[r2SCAN on HSE06 geometries] monoclinic ZrO₂, substitutional Sc on the Zr site neighboring substitutional Ta on the Zr site (Sc_Zr–Ta_Zr), charge +1, spin 1/2, about C1 symmetry, nucleus: Ta with 7 O at 1.94 to 2.22 Å, part of the defect, 4.83 Å from the atom with the most spin (remark: transition-metal guests' couplings missed their lab check; the isotropic part lacks core polarization; in a test radical the isotropic part was over 25% off the all-electron value): axial ¹⁸¹Ta hyperfine coupling b (A∥ = a + 2b) = 0.04 MHz